Calculated properties

Calculations on WMoS3 (space group R3m) with r2SCAN+rVV10 yield a volume of 16.6 Å³/atom.